CuFe5Se6 (P-3m1), -3% uniaxial strain along [11-20], other dimensions held | DFT-PBEsol | density of states N(E) averaged over approximately E_F ± 0.4 eV 0.937 states/eV per atom | spin polarisation near the Fermi level -16.87 % | largest local magnetic moment (spin contribution) 1.903 μB | E_strain 7.791 meV/atom | applied uniaxial stress (σ > 0 for tension) -5.699 GPa
LiBS2 (lithium metathioborate) (No. 160) | PBE+D3(BJ) | ΔE_f -0.66 eV per atom
NaAgCl2 (P-3m1), -2.25% biaxial strain in the (0001) plane | GLLB-SC (remark: doubtful) | m_h* (harmonic average over directions) 1.407 m_0
SnBr4 (tin(IV) bromide) (No. 14), P = 4 GPa | GLLB-SC | CBM effective mass 0.54 m_0
Ga3AlO6 (No. 146), [11-20] axis strained uniaxially by +1.2% | SevenNet-l3i5 (machine-learned potential) | E_strain 1.202 meV/atom | applied uniaxial stress (σ > 0 for tension) 3.289 GPa
LiScTa (P63/mmc) | LDA+U | density of states N(E) averaged over approximately E_F ± 0.2 eV 1.331 states/eV per atom
Al2PAs (No. 156), P = 1 GPa | PET-OMat-S (machine-learned potential) | V/N 21.9 Å³/atom
PtNi6CuAl8 (Pmmm), -0.5% uniaxial strain along [001] | PET-OMat-S (machine-learned potential) | V/N 12.5 Å³/atom
PtSn4 (Ccce) | rSCAN | density of states N(E) averaged over approximately E_F ± 0.2 eV 0.281 states/eV per atom
MgCdHf2O6 (R3), +3.38% shear strain between [0001] and [11-20] | DFT-PBEsol | E_strain 2.196 meV/atom | shear stress 1.718 GPa
ZrS2 (zirconium disulfide) (No. 164), ε_biax = -2.25% in the (0001) plane | GW (G0W0@PBE) | theoretical lowest direct bandgap 2.208 eV
MgHgZnO3 (P3m1) | SevenNet-l3i5 (machine-learned potential) | single-crystal elastic constant C11 213.8 GPa | single-crystal elastic constant C12 123.5 GPa | single-crystal elastic constant C13 105.5 GPa | single-crystal elastic constant C33 259.3 GPa | single-crystal elastic constant C44 -361.7 GPa
Pt2Pd3Ge2Sn3 (No. 156), P = 6 GPa | MACE-MPA-0 (machine-learned potential) | V/N 19.5 Å³/atom
HfC (hafnium carbide) (No. 194) | DFT-PBEsol | density of states N(E) averaged over approximately E_F ± 0.2 eV 0.092 states/eV per atom
In2GeHfO7 (No. 8) | DFT-PBEsol | CBM effective mass 0.37 m_0
Mg2GeSiO6 (No. 146), ε_biax = +0.5% in the (0001) plane | MACE-MPA-0 (machine-learned potential) | E_strain 0.706 meV/atom | mean in-plane stress σ_∥ (positive = tensile) 2.341 GPa
GeSi7 (No. 25), P = 3 GPa | Tersoff (force field) (remark: without LO-TO splitting) | ω_max(Γ) 553 cm⁻¹
HfTi3V2N6 (No. 25) | MACE-MPA-0 (machine-learned potential) | ΔE_f -1.52 eV per atom
SnSi3O8 (C2/m) | DFT-PBE | m_h* (harmonic average over directions) 1.370 m_0
Na2La2Ti3O10 (I4/mmm) | DFT-PBEsol | CBM effective mass 0.58 m_0
2H delafossite copper aluminum oxide, ε_biax = +2.4% in the (0001) plane | PBEsol+D3 | E_strain 11.34 meV/atom | mean in-plane stress σ_∥ (positive = tensile) 7.470 GPa
Tl2As2SnS6 (P-3) | DFT (LDA) (remark: doubtful: it includes the strain energy of another functional's geometry) | ΔE_f -0.36 eV per atom
Ba2TiSnO6 (No. 123), ε_biax = -3% in the (001) plane | revPBE | theoretical lowest direct bandgap 2.957 eV
anti-NiAs-type niobium nitride | DFT-PBEsol (remark: without LO-TO splitting) | ω_max(Γ) 661 cm⁻¹